ωB97M-V/SMD//B3LYP-D4 predicts that the fourth transition state in the aqueous cleavage of the Si-N bond of SiF3-NHSi(OH)3 (a cluster model of silicon nitride) by H3PO4 (3 further explicit waters, etchant at 1 mol/L, associative path; at this point: H transfer) has a Si-N WBO (bond to leaving group) of 0.42, a net atomic charge of the silicon centre from intrinsic atomic orbitals of 1.94 e and a leaving N atom charge (IAO) of -0.97 e.
ωB97M-V/SMD//B3LYP-D4 predicts that the first intermediate in the aqueous cleavage of the Si-N bond of Si(NH2)2(OH)-NH2 (a cluster model of silicon nitride) by two HF (3 further explicit waters, etchant at 1 mol/L, its parts already together, associative path; at this point: adduct) has a Si-N WBO (bond to leaving group) of 0.41, a net atomic charge of the silicon centre from intrinsic atomic orbitals of 1.83 e, a leaving N atom charge (IAO) of -0.77 e and a new-bond Si–F Wiberg index of 0.50.